Within r2SCAN, orthorhombic Sr2RhZn in Amm2 is found to have a plasma frequency of 3.50 eV, a rms Fermi velocity of 5.38 ×10⁵ m/s, a resistivity times mean free path of 22.8 ×10⁻¹⁶ Ω m², a lowest plasma frequency of 2.52 eV, a highest plasma frequency of 4.44 eV and a resistivity times mean free path along best axis of 14.9 ×10⁻¹⁶ Ω m².